According to r2SCAN, titanium-doped tetragonal-phase HfO₂ (P42/nmc), doping level 6.25% of cation sites (in-plane lattice fixed to the polar phase's (111) plane at 0% biaxial strain, most stable orientation of this phase, one Hf₃₀Ti₂O₆₄ special quasirandom structure) (remark: the same calculation in r2SCAN+rVV10 missed its lab check) has an energy relative to the polar Pca21 film of 53.4 meV per formula unit.
According to r2SCAN, Y-doped, O-deficient tetragonal ZrO₂ (P42/nmc) with Y on 6.25% of cation sites and compensating vacancies on 1.56% of O sites (in-plane lattice fixed to the polar phase's (001) plane at +1% biaxial strain, most stable orientation of this phase, one Zr₃₀Y₂O₆₃ special quasirandom structure) (remark: the same calculation in r2SCAN+rVV10 missed its lab check; the tetragonal cell has distorted in this method) has an energy relative to the polar Pca21 film of 15.0 meV per formula unit.
At the r2SCAN level, polar orthorhombic (Pca21) Hf0.5Zr0.5O2 with Ca on 3.12% of the cation sites and compensating vacancies on 1.56% of the O sites (clamped to the polar phase's (001) plane at +2% biaxial strain, in its own lowest orientation, one quasi-random Zr16Hf15CaO63 cell) (remark: not checked against measurements) shows an energy relative to the polar Pca21 film of -15.0 meV per formula unit.
According to r²SCAN+rVV10, the P21/c monoclinic phase of HfO₂ with Si dopants occupying 6.25% of cation sites (in-plane lattice fixed to the polar phase's (001) plane at 0% biaxial strain, most stable orientation of this phase, one Hf₃₀Si₂O₆₄ special quasirandom structure) (remark: not checked against measurements) has an energy relative to the polar Pca21 film of -18.6 meV per formula unit.
At the LDA level, Hf₀.₅Zr₀.₅O₂ (Pca2₁) doped with Ge at 6.25% of the cation sublattice (in-plane lattice fixed to the polar phase's (111) plane at 0% biaxial strain, most stable orientation of this phase, one Hf₁₅Zr₁₅Ge₂O₆₄ special quasirandom structure) (remark: not checked against measurements) shows an energy relative to the polar Pca21 film of 0.0 meV per formula unit.
According to HSE06 on r²SCAN+rVV10 geometries, orthorhombic antipolar Hf₀.₅Zr₀.₅O₂ (space group No. 61, Pbca) containing lanthanum on 6.25% of its cation sites and charge-balancing oxygen vacancies on 1.56% of its O sites (in-plane lattice fixed to the polar phase's (111) plane at +1% biaxial strain, most stable orientation of this phase, one Hf₁₅Zr₁₅La₂O₆₃ special quasirandom structure) (remark: not checked against measurements) has an energy relative to the polar Pca21 film of -3.7 meV per formula unit.
According to r²SCAN+rVV10, calcium-doped ZrO₂, monoclinic P21/c polymorph, 3.12% cation-site substitution, 1.56% of O sites vacant as compensation (in-plane lattice fixed to the polar phase's (001) plane at +2% biaxial strain, most stable orientation of this phase, one Zr₃₁CaO₆₃ special quasirandom structure) (remark: not checked against measurements) has an energy relative to the polar Pca21 film of -59.0 meV per formula unit.
According to r2SCAN, Si-doped antipolar orthorhombic Pbca Hf₀.₅Zr₀.₅O₂ with 6.25% of the cation sites occupied by Si (in-plane lattice fixed to the polar phase's (001) plane at -2% biaxial strain, most stable orientation of this phase, one Hf₁₅Zr₁₅Si₂O₆₄ special quasirandom structure) (remark: not checked against measurements) has an energy relative to the polar Pca21 film of -0.3 meV per formula unit.
According to LDA, antipolar Hf₀.₅Zr₀.₅O₂, orthorhombic, SG 61 (Pbca) (in-plane lattice fixed to the polar phase's (111) plane at +1% biaxial strain, most stable orientation of this phase, one Hf₁₆Zr₁₆O₆₄ special quasirandom structure) (remark: not checked against measurements) has an energy relative to the polar Pca21 film of -11.7 meV per formula unit.
According to LDA, Ca-doped, O-deficient tetragonal HfO₂ (P42/nmc) with Ca on 3.12% of cation sites and compensating vacancies on 1.56% of O sites (in-plane lattice fixed to the polar phase's (111) plane at 0% biaxial strain, most stable orientation of this phase, one Hf₃₁CaO₆₃ special quasirandom structure) (remark: the same calculation in r2SCAN+rVV10 missed its lab check; the tetragonal cell is distorted, and is tetragonal only on average) has an energy relative to the polar Pca21 film of 39.8 meV per formula unit.
At the r²SCAN+rVV10 level, monoclinic HfO₂ (P21/c) (epitaxially strained to the (111) plane of the polar phase at -2% biaxial strain, in its own lowest-energy orientation) (remark: not checked against measurements; the monoclinic phase is strongly distorted) shows an energy relative to the polar Pca21 film of 13.9 meV per formula unit.
At the LDA level, orthorhombic antipolar ZrO₂ (space group No. 61, Pbca) containing magnesium on 3.12% of its cation sites and charge-balancing oxygen vacancies on 1.56% of its O sites (in-plane lattice fixed to the polar phase's (111) plane at +3% biaxial strain, most stable orientation of this phase, one Zr₃₁MgO₆₃ special quasirandom structure) (remark: not checked against measurements; the polar phase is strongly distorted) shows an energy relative to the polar Pca21 film of 11.5 meV per formula unit.
According to r²SCAN+rVV10, tetragonal (P42/nmc) HfO2 with Ce on 6.25% of the cation sites (clamped to the polar phase's (111) plane at 0% biaxial strain, in its own lowest orientation, one quasi-random Hf30Ce2O64 cell) (remark: this method missed its lab check) has an energy relative to the polar Pca21 film of 67.9 meV per formula unit.
According to r2SCAN, polar o-Hf₀.₅Zr₀.₅O₂ with 6.25% of the cations replaced by Al and 1.56% of the O sites left vacant as compensation (in-plane lattice fixed to the polar phase's (111) plane at 0% biaxial strain, most stable orientation of this phase, one Hf₁₅Zr₁₅Al₂O₆₃ special quasirandom structure) (remark: not checked against measurements) has an energy relative to the polar Pca21 film of 0.0 meV per formula unit.
At the LDA level, polar orthorhombic (Pca21) ZrO2 with Ti on 6.25% of the cation sites (clamped to the polar phase's (111) plane at +3% biaxial strain, in its own lowest orientation, one quasi-random Zr30Ti2O64 cell) (remark: not checked against measurements; the polar phase is strongly distorted; the best-oriented polar phase is strongly distorted) shows an energy relative to the polar Pca21 film of 0.0 meV per formula unit.
At the PBEsol level, cerium-doped tetragonal-phase ZrO₂ (P42/nmc), doping level 6.25% of cation sites (in-plane lattice fixed to the polar phase's (111) plane at 0% biaxial strain, most stable orientation of this phase, one Zr₃₀Ce₂O₆₄ special quasirandom structure) (remark: the same calculation in r2SCAN+rVV10 missed its lab check) shows an energy relative to the polar Pca21 film of 15.7 meV per formula unit.
According to r²SCAN+rVV10, tetragonal (P42/nmc) Hf0.5Zr0.5O2 with Ce on 6.25% of the cation sites (clamped to the polar phase's (001) plane at -1% biaxial strain, in its own lowest orientation, one quasi-random Hf15Zr15Ce2O64 cell) (remark: this method missed its lab check) has an energy relative to the polar Pca21 film of 41.2 meV per formula unit.
At the PBEsol level, orthorhombic antipolar HfO₂ (space group No. 61, Pbca) containing strontium on 3.12% of its cation sites and charge-balancing oxygen vacancies on 1.56% of its O sites (in-plane lattice fixed to the polar phase's (111) plane at -2% biaxial strain, most stable orientation of this phase, one Hf₃₁SrO₆₃ special quasirandom structure) (remark: not checked against measurements) shows an energy relative to the polar Pca21 film of -24.1 meV per formula unit.
According to LDA, orthorhombic antipolar Hf₀.₅Zr₀.₅O₂ (space group No. 61, Pbca) containing scandium on 6.25% of its cation sites and charge-balancing oxygen vacancies on 1.56% of its O sites (in-plane lattice fixed to the polar phase's (001) plane at -3% biaxial strain, most stable orientation of this phase, one Hf₁₅Zr₁₅Sc₂O₆₃ special quasirandom structure) (remark: not checked against measurements) has an energy relative to the polar Pca21 film of -87.2 meV per formula unit.
According to HSE06 on r²SCAN+rVV10 geometries, yttrium-doped Hf₀.₅Zr₀.₅O₂, monoclinic P21/c polymorph, 6.25% cation-site substitution, 1.56% of O sites vacant as compensation (in-plane lattice fixed to the polar phase's (001) plane at -1% biaxial strain, most stable orientation of this phase, one Hf₁₅Zr₁₅Y₂O₆₃ special quasirandom structure) (remark: not checked against measurements) has an energy relative to the polar Pca21 film of -39.8 meV per formula unit.
At the r²SCAN+rVV10 level, antipolar orthorhombic (Pbca) HfO2 with uncompensated vacancies on 3.12% of the O sites (clamped to the polar phase's (001) plane at 0% biaxial strain, in its own lowest orientation, Hf32O62 cell) (remark: not checked against measurements) shows an energy relative to the polar Pca21 film of -19.5 meV per formula unit.
According to LDA, non-polar orthorhombic (Pbcn) HfO2 with uncompensated vacancies on 1.56% of the O sites (coherent with the polar phase's (001) plane at -2% biaxial strain, in its own energetically preferred orientation, Hf₃₂O₆₃ simulation cell) (remark: not checked against measurements) has an energy relative to the polar Pca21 film of 103.3 meV per formula unit.
At the r2SCAN level, antipolar ZrO₂, orthorhombic, SG 61 (Pbca) (epitaxially strained to the (001) plane of the polar phase at -1% biaxial strain, in its own lowest-energy orientation) (remark: not checked against measurements) shows an energy relative to the polar Pca21 film of -16.0 meV per formula unit.
At the LDA level, barium-doped HfO₂, monoclinic P21/c polymorph, 3.12% cation-site substitution, 1.56% of O sites vacant as compensation (in-plane lattice fixed to the polar phase's (001) plane at +2% biaxial strain, most stable orientation of this phase, one Hf₃₁BaO₆₃ special quasirandom structure) (remark: not checked against measurements) shows an energy relative to the polar Pca21 film of -59.4 meV per formula unit.
According to HSE06 on r²SCAN+rVV10 geometries, polar o-HfO₂ with 3.12% of the cations replaced by Mg and 1.56% of the O sites left vacant as compensation (in-plane lattice fixed to the polar phase's (001) plane at -2% biaxial strain, most stable orientation of this phase, one Hf₃₁MgO₆₃ special quasirandom structure) (remark: not checked against measurements) has an energy relative to the polar Pca21 film of -35.0 meV per formula unit.
At the PBEsol level, polar o-ZrO₂ with 3.12% of the cations replaced by Ba and 1.56% of the O sites left vacant as compensation (in-plane lattice fixed to the polar phase's (111) plane at -3% biaxial strain, most stable orientation of this phase, one Zr₃₁BaO₆₃ special quasirandom structure) (remark: not checked against measurements) shows an energy relative to the polar Pca21 film of 0.0 meV per formula unit.
According to r²SCAN+rVV10, yttrium and niobium co-doped ZrO₂, monoclinic P21/c polymorph, 6.25% and 6.25% of cation sites respectively (in-plane lattice fixed to the polar phase's (001) plane at -2% biaxial strain, most stable orientation of this phase, one Zr₂₈Y₂Nb₂O₆₄ special quasirandom structure) (remark: not checked against measurements) has an energy relative to the polar Pca21 film of -19.9 meV per formula unit.
At the r2SCAN level, Hf₀.₅Zr₀.₅O₂ (Pca2₁) doped with Ti at 6.25% of the cation sublattice (in-plane lattice fixed to the polar phase's (001) plane at +2% biaxial strain, most stable orientation of this phase, one Hf₁₅Zr₁₅Ti₂O₆₄ special quasirandom structure) (remark: not checked against measurements) shows an energy relative to the polar Pca21 film of -12.6 meV per formula unit.
At the r2SCAN level, magnesium-doped Hf₀.₅Zr₀.₅O₂, monoclinic P21/c polymorph, 3.12% cation-site substitution, 1.56% of O sites vacant as compensation (in-plane lattice fixed to the polar phase's (111) plane at +2% biaxial strain, most stable orientation of this phase, one Zr₁₆Hf₁₅MgO₆₃ special quasirandom structure) (remark: not checked against measurements) shows an energy relative to the polar Pca21 film of -14.7 meV per formula unit.
At the r²SCAN+rVV10 level, monoclinic (P21/c) ZrO2 with Ge on 6.25% of the cation sites (clamped to the polar phase's (001) plane at -2% biaxial strain, in its own lowest orientation, one quasi-random Zr30Ge2O64 cell) (remark: not checked against measurements) shows an energy relative to the polar Pca21 film of -28.4 meV per formula unit.
According to LDA, gadolinium-doped Hf₀.₅Zr₀.₅O₂, monoclinic P21/c polymorph, 6.25% cation-site substitution, 1.56% of O sites vacant as compensation (in-plane lattice fixed to the polar phase's (001) plane at -1% biaxial strain, most stable orientation of this phase, one Hf₁₅Zr₁₅Gd₂O₆₃ special quasirandom structure) (remark: not checked against measurements) has an energy relative to the polar Pca21 film of -15.6 meV per formula unit.
At the LDA level, polar o-ZrO₂ with 3.12% of the cations replaced by Sr and 1.56% of the O sites left vacant as compensation (in-plane lattice fixed to the polar phase's (001) plane at -2% biaxial strain, most stable orientation of this phase, one Zr₃₁SrO₆₃ special quasirandom structure) (remark: not checked against measurements) shows an energy relative to the polar Pca21 film of -24.4 meV per formula unit.